At the HSE06 on r2SCAN+rVV10 geometries level, calcium-doped Hf0.75Zr0.25O2 in the polar Pca2_1 phase, Ca on 3.12% of cation sites with compensating V_O on 1.56% of O sites (cell relaxed to zero stress, single Hf23Zr8CaO63 SQS, all units switched together through Pbcm, oxygen penetrating the cation planes) shows a calculated bandgap energy (at the transition state) of 4.9 eV. According to r²SCAN, a pair made of silicon replacing gallium and calcium replacing gallium (SiGa–CaGa) in GaN (C1 geometry, q = 0) has an average Si–N bond length over 2 bonds to the defect Si of 1.746 angstrom and a total magnetic moment (spin contribution) of 0 Bohr magnetons. At the HISS level, C_O with added H near the a-SiO2/a-InGaZnO4 interface (2.5 Å from interface 2 on the amorphous InGaZnO4 side) (remark: one site in one model; shallow levels aren't counted; the passivant doesn't stay bonded at the defect; includes a wider rearrangement of the stack) shows a stable charge state at the a-InGaZnO4 VBM of 7 e and a q at EF = E_CBM of amorphous InGaZnO4 of -1 e. According to HSE06 on r2SCAN geometries, an O atom (bonded to 3 In; 2.13 Å from the defect) at interstitial H (charge +1; as a hydroxyl; nearest metals In at 2.5 Å, In at 2.6 Å, In at 2.6 Å, In at 2.8 Å and In at 3.1 Å) in amorphous phase of In-Ga-Zn-O with 10:1:1 cation stoichiometry (remark: such values missed their lab check; a learned potential made the glass; includes a lasting rearrangement of the glass) has a ¹⁷O C_Q of 3.72 MHz.